Simulation summary

Task: estimate the r2SCAN molecular dynamics result for the recoil ejection of Cl from the surface of initially bare Cu(110), then modified (added Cl: 5.6 per nm²) (kick along the outward normal to the Cl atom, which has 2 Cl-Cu bonds to the surface and is outermost, 0.72 nm² cell at 0 K, one trajectory after a recoil of 4.052 eV).
Answer: site-projected magnetic moment of the Cl (atomic spheres) at 13.05 fs 0.00 Bohr magnetons, site-projected magnetic moment of the Cl (atomic spheres) at 24.71 fs 0.00 Bohr magnetons, site-projected magnetic moment of the Cl (atomic spheres) at 42.17 fs 0.00 Bohr magnetons, site-projected magnetic moment of the Cl (atomic spheres) at 64.97 fs 0.00 Bohr magnetons and site-projected magnetic moment of the Cl (atomic spheres) at 87.19 fs 0.41 Bohr magnetons